compound & symmetry & system & measured & method & remark & result \\
\hline
Mg₂MnI₆ & P3̄1m & - & - & PBEsol+DMFT & - & computed electronic band gap 3.94 eV \\
Pd₂Ni₂GeSi & P4mm & - & - & DFT-PBEsol & - & electronic density of states near the Fermi level (within about 0.4 eV) 0.206 states/eV per atom \\
PtCu6 & R-3m & (10-11) surface, 6.9 Å film & - & optB88-vdW & - & computed electronic band gap 0.00 eV \\
KBrF₄ & I4/mcm & Ba on the K site, 1 in 4 & - & DFT (LDA) & - & total spin magnetic moment of the cell 1 μB; maximum spin magnetic moment on a single atom 0.175 μB \\
Nb₅SiAs₂ & I4/mcm & (100) facet, 10.0 Å film & - & r²SCAN+SOC & doubtful: it includes the strain energy of another functional's geometry & surface formation energy 1.91 J/m^2 \\
Mg₄Co & C2/c & (001) facet, 15.6 Å film & - & DFT (LDA) & - & vacuum work function 3.44 eV \\
YScCu & P4/nmm & (101) facet, 11.1 Å film & - & DFT (LDA) & doubtful: it includes the strain energy of another functional's geometry & surface formation energy 1.42 J/m^2 \\
Sr₂Au₃Zn₄Al & P4̄m2 & - & - & DFT-PBEsol & doubtful: it relaxed to a cell whose proportions differ from the given one's by over 8% & electronic density of states near the Fermi level (within about 0.4 eV) 0.441 states/eV per atom \\
Hf5MoRu4 & P4/mmm & (101) surface, 9.5 Å film & - & DFT-HSE06 & doubtful: it includes the strain energy of another functional's geometry & surface formation energy 2.90 J/m^2 \\
Cs2Pt2NiSe4 & Fmmm & - & - & HSE12s & - & computed electronic band gap 2.12 eV \\
V₂CdCl₆ & C2/m & - & - & r²SCAN+rVV10 & not the ground state & mean atomic volume 22.7 Å3/atom \\
L21 YCu₂In & - & (110) facet, 4.6 Å film & - & DFT-PBEsol & - & surface formation energy 1.33 J/m^2 \\
chalcopyrite AgGaS₂ & - & Zn on the Ag site, 25% Zn & undoped AgGaS2 (I-42d): band gap = 2.75 eV (298 K) & WC & - & computed widest DOS gap near the Fermi level E_F 0.610 eV; computed HOMO-LUMO energy gap ΔE_HL 0.000 eV \\
BaSr₂Zn₃O₆ & C2 & - & - & DFT-PBEsol & - & bulk modulus 97 GPa \\
IrNi2 & I4/mmm & (001) surface, 5.1 Å film & - & DFT-r2SCAN & - & surface formation energy 2.43 J/m^2 \\
BaCu2Al3 & Cmcm & Ni substituting for Cu, 1 in 8 & - & DFT-PBEsol & - & electronic density of states near the Fermi level (within about 0.4 eV) 0.317 states/eV per atom \\
WSi₅C₆ & P2 & N on the C site (next to 3 Si and 1 W), 1 in 12 & - & DFT-r2SCAN & - & substitution energy -0.48 eV \\
Sr₂Ru₃O₈ & C2/m & (110) facet, 5.4 Å film & - & DFT-r2SCAN & - & mean nearest-neighbour (NN) spacing 1.977 angstrom; film thickness t from the outermost nuclear positions 3.945 angstrom; shortest nearest-neighbor distance 1.776 angstrom \\
Pt₄Mg₅Ga & C2/m & - & - & SG4 & doubtful: it includes the strain energy of another functional's geometry & E_form -0.61 eV/atom \\
Pb₂TaRuO₆ & R3̄ & - & - & SevenNet-l3i5 (machine-learned potential) & - & E_form -1.62 eV/atom \\
YScSe₂ & P3̄m1 & (101̄0) facet, 9.9 Å film & - & HISS & doubtful: it includes the strain energy of another functional's geometry & surface formation energy 0.79 J/m^2 \\
Hg₅S₂Te₃ & I4̄m2 & (100) facet, 8.9 Å film & - & HSEsol & doubtful: the cells may differ in a second way, such as a distortion that only some of them made, so their differences needn't come from the stated change & ionization energy 5.51 eV \\
Ba₄H₄Se₄I₃Br & Cm & - & - & r²SCANh & - & computed electronic band gap 4.23 eV \\
Cs₂ThI₆ & Fm3̄m & (111) facet, 13.7 Å film & - & DFT-r2SCAN & - & electron affinity (EA) 2.62 eV \\